Simulation summary

[r²SCAN] PtNi3 (space group R-3m, rhombohedral): lattice parameter a = 5.122 Å, c lattice constant = 6.283 Å, ρ_calc = 12.95 g/cm³, average nearest-neighbor distance ⟨d_NN⟩ = 2.561 Å, mean nearest-neighbour (NN) distance of platinum for a coordination number of 12 = 2.562 Å